ZrNbFe3Co in R3m by mBEEF (remark: not the ground state; doubtful) → largest on-site spin moment 1.915 μB
Gd2SCl4 in C2/c, (001) facet, 10.3 Å thick film by GGA-PBEsol → largest on-site spin moment 6.921 μB
Cs2NiBr5 in I4mm, (100) surface, 18.8 Å film by HSE → largest on-site spin moment 1.158 μB
CuZnP2O7 in C2/c by B1WC → largest on-site spin moment 0.754 μB
NiV2F12 in P-1, sheet, 2 layers by LDA+U → largest on-site spin moment 1.759 μB
Ni2SiO4 in Fd-3m, W_Ni defect, dopant: W, 12.5% by HSE (remark: doubtful: differences from other cells or methods may come from unequal k-meshes, smearings or other settings) → largest on-site spin moment 1.759 μB
SrCoGe2O6 in C2/c, (001) surface, 5.3 Å film by r²SCAN (remark: doubtful: the result may have an error that comes from the set-up or the analysis) → largest on-site spin moment 2.575 μB
Lu2Si2O7 in C2/m, Hf substituting for Lu, 1 in 6 by MS0 (remark: doubtful: differences from other cells or methods may come from unequal k-meshes, smearings or other settings) → largest on-site spin moment 0.568 μB
Rb2PuCl6 in P-3m1 by PBEsol+U → largest on-site spin moment 4.005 μB
K2H6CoP2O8 in C2/m by r²SCAN → largest on-site spin moment 2.668 μB
Cr2Ag2SbS6 in C2/m by TASK → largest on-site spin moment 3.211 μB
InNiF6 in R-3, (10-10) surface, 7.3 Å film by GGA-PBEsol → largest on-site spin moment 1.930 μB
Ba2BiNbO6 in I4/m, Nb_Bi^0 defect, 40-atom simulation cell by r²SCAN (remark: doubtful) → largest on-site spin moment 0.761 μB
KPrS2 in R-3m by r²SCAN+SOC → largest on-site spin moment 1.842 μB, magnitude of the largest atomic orbital magnetic moment 0.385 μB
SrRuOsO6 in P312, (11-20) facet, 7.9 Å thick film by mBEEF (remark: doubtful) → largest on-site spin moment 1.722 μB
perovskite NaCoF3, (100) facet, 11.2 Å thick film by r²SCAN (remark: not the ground state) → largest on-site spin moment 2.697 μB
Mg2RuFeO6 in R3 by SCAN+rVV10 → largest on-site spin moment 4.129 μB
wolframite-type GaTaO4 in P2/c, Se_Ga defect, substituted fraction x = 1/4 by LDA (remark: doubtful: differences from other cells or methods may come from unequal k-meshes, smearings or other settings) → largest on-site spin moment 0.317 μB
theta-Al2O3, Re_Al defect (4-fold site), substituted fraction x = 1/12 by r²SCAN (remark: doubtful: two programs disagree under PBEsol) → largest on-site spin moment 1.087 μB
La2FeSnO6 in R-3 by GGA-PBEsol (remark: not the ground state) → largest on-site spin moment 3.417 μB
β-Si3N4, Nb_Si defect, dopant: Nb, 8.33% by GGA-PBEsol (remark: doubtful: differences from other cells or methods may come from unequal k-meshes, smearings or other settings) → largest on-site spin moment 0.407 μB
Hf3V2Se9Te in P3m1 by rVV10 → largest on-site spin moment 1.334 μB
AgBSe2 in P1, Sb_Se defect (site 2 of 4), substituted fraction x = 1/16 by PBEsol+D3(BJ) (remark: doubtful: differences from other cells or methods may come from unequal k-meshes, smearings or other settings) → largest on-site spin moment 0.243 μB
VB2F8 in C2/m by rMS-RPBEl → largest on-site spin moment 2.738 μB